Crystal, Symmetry, System, Functional, Remark, Formation energy [eV]
MnNi2Si, Fm-3m, "neutral Mn vacancy, 32-atom cell, from the pure elements", GGA-PBEsol, -, 0.43
Fe₂CoNi₅, No. 47, "neutral Fe_{Co} defect, relative to the pure elements, supercell of 32 atoms", PET-OMat-S (machine-learned potential), -, 0.09
Bi₂Pd, No. 139, "neutral V_{Bi} defect, biaxially strained by -1.2% in the (001) plane, supercell of 27 atoms, bismuth-rich", rev-vdW-DF2, -, 0.47
Ta3Al5, P4/mmm, "neutral Ta vacancy (site 1 of 3), 32-atom cell, Ta-rich", LDA, doubtful: it includes the strain energy of another functional's geometry, 2.33
Al₆PAs₃Sb₂, No. 25, "neutral V_{Al} defect (site 1 of 6), relative to the pure elements, supercell of 24 atoms", GGA-PBEsol, doubtful: it includes the strain energy of another functional's geometry, 3.55
AlB2-type hafnium diboride, -, "neutral V_{Hf} defect, biaxially strained by +1.6% in the (0001) plane, supercell of 24 atoms, hafnium-rich", PET-MAD-S 1.6 (machine-learned potential), -, 4.68
MgZn₂S₂Se, No. 156, "neutral V_{Mg} defect, relative to the pure elements, supercell of 24 atoms", SevenNet-0 (machine-learned potential), -, 4.54
wurtzite magnesium oxide, No. 186, "neutral Hᵢ defect, oxygen-rich, 36 atoms/cell", PBE+D4, doubtful: it includes the strain energy of another functional's geometry, 2.92